First-principles data

| crystal | space group | theory | electronic DOS at the Fermi energy [per eV per atom] |
|---|---|---|---|
| Zr2Ru5AlSi2 | P4/mbm | DFT-r2SCAN | 0.32 |
| Sr₃ZnGe₂ | Pnma | DFT-r2SCAN | 0.32 |
| Ba₄LaTi₅O₁₅ | C2/m | r2SCAN+U | 0.14 |
| LaRu₂Sb₂ | P4/nmm | DFT-r2SCAN | 0.60 |
| Rh₃PdIn₄ | R3̄m | DFT-r2SCAN | 0.74 |
| Hf₆Zr₂Fe | P6̄2m | DFT-r2SCAN | 1.14 |
| Ti5NbCo4 | P4/mmm | DFT-r2SCAN | 0.66 |
| La₆NiSn₂ | Fm3̄m | DFT-r2SCAN | 0.87 |
| Mo₂PdPt₃ | Pmm2 | DFT-r2SCAN | 0.62 |
| MgPdIn | Pnma | DFT-r2SCAN | 0.33 |
| LaCoP | I41md | DFT-r2SCAN | 0.23 |
| CuHgCr4S8 | F-43m | DFT-r2SCAN | 0.38 |
| DyNpPo₄ | Imm2 | r2SCAN+rVV10 | 0.40 |
| Ni2VSn | C2/m | DFT-r2SCAN | 0.61 |
| Hf6CuC4 | Cmcm | DFT-r2SCAN | 0.31 |
| SrPd2Sb2 | P4/nmm | DFT-r2SCAN | 0.41 |
| FeCoP₂ | P2₁/m | DFT-r2SCAN | 0.23 |
| Sc₂CuZn₅ | Cmcm | DFT-r2SCAN | 0.55 |
| TiRuPtGa | I-4m2 | DFT-r2SCAN | 0.26 |
| BaMgGa2Al | I-4m2 | DFT-r2SCAN | 0.34 |
| LaPt₂Si₂ | P2₁/c | DFT-r2SCAN | 0.37 |
| Mg₆Ir₇Al₁₆ | Fm3̄m | DFT-r2SCAN | 0.40 |
| CaAu3Al3 | P21/m | DFT-r2SCAN | 0.36 |
| Y₃Ni₆Sn₅ | Immm | DFT-r2SCAN | 0.79 |
| ScPt₆Al | P4/mmm | DFT-r2SCAN | 0.65 |
| La₅Pd₂Ge₂ | Cmce | DFT-r2SCAN | 0.87 |
| C₆ON₂S₄F | Cmc2₁ | r2SCAN+rVV10 | 0.23 |
| hcp iron | P6₃/mmc | DFT-r2SCAN | 1.04 |
| Sr₅Ca₃Mn₄Fe₄O₂₄ | Cm | r2SCAN+U | 0.11 |
| YIrGe | Pnma | DFT-r2SCAN | 0.32 |
| Ti2PdBi | P-3m1 | r2SCAN+rVV10 | 0.62 |
| Ni₈PtSi₄B₂ | I4̄2m | DFT-r2SCAN | 0.34 |